Computed values

HfTeSe4, S substituting for Se (next to 2 Hf and 1 Te) in a sheet, 1 in 24 | hybrid DFT (HSE06) | E_vac − E_CBM: 4.51 eV